Computed values

| formula | symmetry | system | theory | remark | result | observed |
|---|---|---|---|---|---|---|
| (112̄0)-oriented delafossite EuCuO₂ surface | - | thickness t = 3.7 Å | PET-OMat-S (machine-learned potential) | - | surface energy γ 0.59 J/m² | - |
| (001)-oriented Cd surface | I4/mmm | thickness t = 10.1 Å | WC | doubtful: it includes the strain energy of another functional's geometry | surface energy γ 0.94 J/m² | Cd (phase not stated): mean surface energy 0.67 J/m² (573 K) |
| Ga₄AsP₃ | P4̄3m | - | PET-MAD-S 1.6 (machine-learned potential) | - | volume per atom 20.9 Å³/atom | - |
| LiGaS2 | Pna21 | (010) surface, 3.9 Å film | PBEsol | - | valence band maximum below the vacuum level 6.57 eV | - |
| Hf3VSi4Ge4 | C222 | - | LAK | doubtful: it includes the strain energy of another functional's geometry | energy relative to the composition-weighted average of VSiGe and HfSiGe in their F222 forms 29.17 meV per atom | - |
| HfZrO₄ | I4₁/a | neutral Zr vacancy defect, periodic cell with 24 atoms | mBJ | - | total spin magnetic moment of the cell 4 Bohr magnetons; maximum spin magnetic moment on a single atom 0.772 Bohr magnetons | - |
| Al2Ga2PAs2Sb | P2 | - | PBEsol | - | computed energy band gap 0.41 eV | - |
| HfTi₃Si₈ | Amm2 | neutral Si vacancy defect (next to 2 Hf, 4 Si and 2 Ti), periodic cell with 36 atoms | r²SCAN | - | density of states within about 0.4 eV of the Fermi energy 0.276 states/eV per atom | - |
| GaAlAs2 | P3m1 | - | PET-MAD-S 1.6 (machine-learned potential) | - | volume per atom 22.9 Å³/atom | - |
| (100)-oriented LaRh₂B₂C surface | I4/mmm | thickness t = 5.8 Å | PBEsol | - | average nearest-neighbor distance ⟨d_NN⟩ 1.910 angstrom; film thickness measured between the outermost atomic centers 3.963 angstrom; shortest interatomic distance 1.465 angstrom | - |
| zinc-blende AlAs | - | neutral interstitial Li atom, 54-site supercell, μ_Al at the Al-rich limit | PBE | - | defect formation energy 0.27 eV | - |
| Si2SnGeO8 | Cmm2 | neutral O vacancy (next to 1 Ge, 1 Si and 1 Sn), 24-atom cell, from the pure elements | r²SCAN | - | defect formation energy 4.91 eV | - |